When CaPdPtAu4 (space group I-4m2) is calculated with WC (remark: doubtful: it includes the strain energy of another functional's geometry), the CaPd2Au4–CaPt2Au4 mixing energy (I4/mmm endmembers as reference) is -1.360 meV/atom.